Simulation summary

rhombohedral ScOI (R3̄m); r2SCAN+rVV10; density: 5.11 g/cm³; energy above competing phases: 95 meV/atom; cohesive energy: 5.58 eV/atom
cubic Rh₂LiGe (Fm3̄m); PBEsol; density: 9.54 g/cm³; states at Fermi level: 0.26 per eV per atom
AuScSe2 (P63/mmc); r2SCAN+rVV10; density: 6.48 g/cm³; energy above competing phases: 106 meV/atom; cohesive energy: 4.51 eV/atom
hexagonal Al₃Zr₄C₆ (P6̄m2); r2SCAN; density: 5.31 g/cm³; energy above competing phases: 107 meV/atom; cohesive energy: 6.73 eV/atom; states at Fermi level: 0.17 per eV per atom
tetragonal PaAsO (P4/nmm); r2SCAN; density: 10.33 g/cm³; energy above competing phases: 10 meV/atom; cohesive energy: 6.42 eV/atom; states at Fermi level: 0.22 per eV per atom
NaSbO3 (Fd-3m); r2SCAN; density: 4.74 g/cm³; energy above competing phases: 40 meV/atom; cohesive energy: 4.18 eV/atom; vs measured: NaSbO3 (brizziite, R-3): density 4.95 g/cm³ (calculated from X-ray cell)
monoclinic YLaSe₂S (P2₁/m); r2SCAN; density: 5.15 g/cm³; energy above competing phases: -4 meV/atom; cohesive energy: 5.57 eV/atom
monoclinic AuCuCs₂S₂ (C2/m); r2SCAN+rVV10; density: 5.23 g/cm³; energy above competing phases: 20 meV/atom; cohesive energy: 3.48 eV/atom
tetragonal TiFeBa₂O₆ (P4/mmm); r2SCAN+U; density: 6.24 g/cm³; energy above competing phases: 35 meV/atom; states at Fermi level: 0.09 per eV per atom
monoclinic Ni₂NaAs₂ (C2/m); r2SCAN; density: 5.91 g/cm³; cohesive energy: 3.62 eV/atom; states at Fermi level: 0.428 per eV per atom
cubic Pt₂YCa (Fm3̄m); r2SCAN; density: 10.36 g/cm³; cohesive energy: 5.52 eV/atom; states at Fermi level: 0.42 per eV per atom
LaCuGaGe2 (I4mm); LDA; density: 7.55 g/cm³; states at Fermi level: 0.27 per eV per atom
2H-TaSe₂; r2SCAN+rVV10; density: 8.43 g/cm³; vs measured: density 8.66 g/cm³ (2H)
monoclinic LuCsO₂ (P2₁/m); r2SCAN+rVV10; density: 7.49 g/cm³; energy above competing phases: 30 meV/atom; cohesive energy: 5.69 eV/atom; vs measured: LuCsO2 (phase not stated): density 7.8 g/cm³
Cs2Nb2O5S (P-1); r2SCAN+rVV10; density: 4.48 g/cm³; energy above competing phases: 29 meV/atom; cohesive energy: 5.78 eV/atom
hexagonal NiNdSb (P6₃/mmc); PBE; density: 7.84 g/cm³; energy above competing phases: 19 meV/atom; states at Fermi level: 0.50 per eV per atom
tetragonal Be₄Sr₃N₄Te (P4/nbm); r2SCAN; density: 4.39 g/cm³; energy above competing phases: 37 meV/atom; cohesive energy: 4.82 eV/atom
layered RhLiO₂; r2SCAN+rVV10; density: 6.35 g/cm³; energy above competing phases: -15 meV/atom; cohesive energy: 4.74 eV/atom
trigonal C₁₁H₉O₁₀ (P3̄); r2SCAN; density: 1.38 g/cm³; energy above competing phases: 103 meV/atom; cohesive energy: 5.18 eV/atom
rhombohedral Be₁₂HgS₁₃ (R3); HSE06; density: 3.09 g/cm³
trigonal Cu₂YKP₂ (P3̄m1); r2SCAN; density: 4.37 g/cm³; energy above competing phases: -25 meV/atom; cohesive energy: 4.12 eV/atom; states at Fermi level: 0.17 per eV per atom
tetragonal NiHo₂Te₂ (P4̄m2); r2SCAN; density: 9.05 g/cm³; energy above competing phases: 200 meV/atom; states at Fermi level: 0.42 per eV per atom
monoclinic Cr₂IBrCl₂ (Pm); r2SCAN+rVV10; density: 3.93 g/cm³; cohesive energy: 3.27 eV/atom
La2Rh2Br (P63/mmc); r2SCAN+rVV10; density: 7.05 g/cm³; energy above competing phases: 56 meV/atom; cohesive energy: 5.44 eV/atom; states at Fermi level: 0.59 per eV per atom